DFT results

r²SCAN run on In2SrZn2 (I4/mmm) finished: unscreened plasma energy of free electrons = 5.86 eV, least unscreened plasma energy over polarisations = 5.71 eV, lowest plasmon = 11.07 eV, plasmonic quality −ε1/ε2 at 633 nm = 0.13, sunlight absorbed by an opaque piece = 37 %, daylight through a 10 nm film = 23 %